Computed values

With r2SCAN, we obtain for Ca₂Pd₄Zn₅ [Fmmm] a ⟨V_Bader⟩(Ca) of 14.3 Å3, a ⟨V_Bader⟩(Pd) of 22.4 Å3 and a ⟨V_Bader⟩(Zn) of 16.6 Å3.
Calculations on Pd₆GaAl [P4/mmm] with r2SCAN yield an electric field gradient Vzz at Ga of 0.35 ×10²¹ V/m², a gallium electric field gradient (EFG) asymmetry parameter of 0.00, an absolute value of the nuclear quadrupole coupling constant of gallium of 1.45 MHz, a frequency of the uppermost Ga NQR line of 0.723 MHz, an electric field gradient Vzz at Al of -0.12 ×10²¹ V/m² and an aluminum electric field gradient (EFG) asymmetry parameter of 0.00.
Calculations on La₂Mn₃FeSi₄ [P-4m2] with r2SCAN yield a N(EF) of 0.27 per eV per atom.
With GW (G₀W₀@r²SCAN), we obtain for SbS₂ [C2/m] a calculated VBM–CBM gap of 1.37 eV.